Calculated properties

According to RPBE//rev-vdW-DF2, the Si-terminated TiSi(210) slab with SiIN(CH3)2 adsorbed (bulk axes b < c < a) (remark: the same calculation in rev-vdW-DF2 missed its lab check) has a formation energy relative to CH4(g), NH3(g), SiH4(g), HI(g) and H2(g) of 1.04 eV.

According to rev-vdW-DF2, SiH2OC(CH3)(CHC(CH3)(O))* on Pt(111) (remark: this method missed its lab check; some starts fell apart, so it may be short-lived) has a formation energy ΔE_f with respect to gaseous CH4, H2O, SiH4 and H2 of 2.50 eV.

According to r2SCAN+rVV10//rev-vdW-DF2, the BC adsorbate on the Al/Ni-terminated NiAl(110) facet (remark: the same calculation in rev-vdW-DF2 missed its lab check) has a ΔE_f (vs. BH3(g), CH4(g), H2(g)) of 1.73 eV.

At the rev-vdW-DF2 level, Mo(CH3NCH2)(N(CH3)2)3 adsorbed on Mo(111) (remark: this method missed its lab check; some starts fell apart, so it may be short-lived) shows an E_form using solid Mo and CH4, NH3 and H2 gases as references of 5.12 eV.

According to optB88-vdW//rev-vdW-DF2, W(C2H5)F3 on W(110) (remark: the same calculation in rev-vdW-DF2 missed its lab check) has an E_form using solid W and CH4, HF and H2 gases as references of -2.49 eV.

At the HISS level, substitutional F at the O site in low-density amorphous InGaZnO4 (ρ = 5.53 g/cm³) (host O site with Zn/Ga/In/In neighbours originally at 1.82/1.90/2.21/2.49 Å, E_F at CB minimum, w.r.t. ½F2 and ½O2) (remark: a learned potential made the glass; not checked against measurements; one site in one model; includes a lasting rearrangement of the glass) shows a formation energy in charge state -1 of 0.41 eV.

At the rev-vdW-DF2 level, Cu(P(CH3)3) adsorbed on Al-terminated θ-CuAl2(001) precovered with 10.9 Al per nm² (A = 1.46 nm²) (remark: this method missed its lab check on clean surfaces) shows an E_form using solid Cu and CH4, PH3 and H2 gases as references of -0.36 eV and a change in adsorption energy relative to the clean surface (positive = weaker binding) of -0.41 eV.

At the RPBE//rev-vdW-DF2 level, N(CH3)2 adsorbed on the Si-terminated (112) surface of tetragonal MoSi2 (remark: the same calculation in rev-vdW-DF2 missed its lab check) shows a ΔE_f (vs. CH4(g), NH3(g), H2(g)) of 1.52 eV.

According to rev-vdW-DF2, CCHCHCHC(C)CHC adsorbed on Ru(0001) precovered with 2.0 CN per nm² (1.02 nm² cell) (remark: this method missed its lab check on clean surfaces) has a formation energy referenced to gas-phase CH4 and H2 of 7.48 eV and a change in adsorption energy relative to the clean surface (positive = weaker binding) of 0.13 eV.

At the HSE06 level, H_O (one H on an O site) in amorphous In-Ga-Zn oxide with In:Ga:Zn = 1:1:2 (mean of 4 sites with 2 Ga + 1 Zn neighbors, E_F = E_CBM, relative to ½O2 and ½H2) (remark: a learned potential made the glass; not checked against measurements; some of its traps are shallow in r2SCAN, and may ionise in a larger cell) shows a formation energy in charge state -1 of 4.57 eV.

At the HSE06 level, an O vacancy holding one H in amorphous In-Zn oxide (In:Zn = 1:3) (mean over sites, Fermi level at the conduction band minimum, against ½O2 and ½H2) (remark: a learned potential made the glass; not checked against measurements) shows a formation energy in charge state +1 of 2.85 eV.

At the r2SCAN+rVV10//rev-vdW-DF2 level, CH3N(C)CH2CHCH2 on Ni(111) (remark: the same calculation in rev-vdW-DF2 missed its lab check) shows a ΔE_f (vs. CH4(g), NH3(g), H2(g)) of 5.05 eV.

At the r2SCAN level, the O-site N dopant in amorphous InGaZnO (In/Ga/Zn = 1/3/2) (O site, original bond lengths Ga–O 1.84 Å, Zn–O 1.98 Å, Ga–O 2.01 Å, Zn–O 2.16 Å, E_F at the CBM, referenced to ½N2 and ½O2) (remark: a learned potential made the glass; not checked against measurements, and a related check on crystals missed; one site in one model) shows a formation energy in charge state +1 of 5.12 eV and a formation energy in charge state -1 of 3.44 eV.

At the DD-PBE0 level, fluorine interstitial defect in amorphous In-Ga-Zn oxide of metal composition In:Ga:Zn = 1:4:1 (fluoride site at q = -1, F–In bond lengths 2.19 and 2.21 Å, Fermi level at the CBM, referenced to ½F2) (remark: a learned potential made the glass; not checked against measurements; one site in one model) shows a formation energy in charge state -1 of -4.30 eV.

According to r2SCAN+rVV10//rev-vdW-DF2, chain-C6 adsorbed on Si-terminated TaSi2(10-12) (chain-C6: a chain of bare carbon atoms) (remark: the same calculation in rev-vdW-DF2 missed its lab check) has a formation energy referenced to gas-phase CH4 and H2 of 10.03 eV.

According to r2SCAN, nitrogen vacancy near the interface of (1-100)-oriented GaN with SiO2 (0.6 Å into the GaN from interface 2, at a site bonded to 3 Ga + 1 Si, Fermi level at the VBM of GaN, against N2 molecules) (remark: one site in one model; the defect moves or rebonds away from this site; not checked against measurements) has a defect formation energy in charge state +1 of 1.46 eV and a defect formation energy in charge state 0 of 3.98 eV.

According to r2SCAN, O-site F in amorphous In-Ga mixed oxide ([In]:[Ga] = 1:1) (on a threefold O site with Ga (1.84, 1.85 Å) and In (2.18 Å) neighbors in the defect-free host, Fermi energy at the conduction band edge, with respect to ½F2 and ½O2) (remark: a learned potential made the glass; not checked against measurements; one site in one model; in a larger cell the conduction band may take its electrons) has a formation energy in charge state -1 of 1.58 eV.

At the HISS level, an O vacancy near the interface of amorphous Al2O3 on amorphous InGa3Zn2O8 (6.3 Å into the amorphous InGa3Zn2O8 from interface 1, at a site bonded to 1 Ga + 2 In + 1 Zn, Fermi level at the VBM of amorphous InGa3Zn2O8, against O2 molecules) (remark: one site in one model; not checked against measurements) shows a defect formation energy in charge state 0 of 3.82 eV.

According to RPBE//rev-vdW-DF2, Ti(CH3NCH2)(N(CH3)2) adsorbed on Al-terminated Al3Ti(110) (remark: the same calculation in rev-vdW-DF2 missed its lab check; the program warned about an electronic state) has an E_form using solid Ti and CH4, NH3 and H2 gases as references of 3.59 eV.

At the RPBE//rev-vdW-DF2 level, the NH2NH adsorbate on the N/Ti-terminated TiN(100) facet (remark: the same calculation in rev-vdW-DF2 missed its lab check) shows a formation energy referenced to gas-phase NH3 and H2 of 1.74 eV.

At the optB88-vdW//rev-vdW-DF2 level, the COH adsorbate on a Ni/Si-terminated NiSi(010) slab (bulk axes b < a < c) (remark: the same calculation in rev-vdW-DF2 missed its lab check) shows a ΔE_f (vs. CH4(g), H2O(g), H2(g)) of 1.76 eV.

At the rev-vdW-DF2 level, AlCl3I adsorbed at the Al-terminated γ-TiAl(110) surface (remark: this method missed its lab check; some starts fell apart, so it may be short-lived) shows an E_form using solid Al and HCl, HI and H2 gases as references of -5.83 eV.

At the HSE06 level, interstitial H near the interface of pseudomorphic Ge on Si(001) (2.7 Å into the Si from interface 1, bonded to 1 Ge + 1 Si at charge +1, bonded to 1 Si at charge -1, Fermi level at the VBM of Ge, against H2 molecules) (remark: one site in one model; its depth differs with its charge; not checked against measurements) shows a defect formation energy in charge state +1 of 1.79 eV.

According to DD-PBE0, the O-site Cl dopant in amorphous InGaZnO (In/Ga/Zn = 2/3/1) (on a threefold O site with Ga (1.84, 1.85 Å) and In (2.16 Å) neighbors in the defect-free host, Fermi energy at the conduction band edge, with respect to ½Cl2 and ½O2) (remark: a learned potential made the glass; not checked against measurements; one site in one model; the ion has left its site, so it's more like an interstitial near a neutral vacancy) has a formation energy in charge state -1 of 2.60 eV.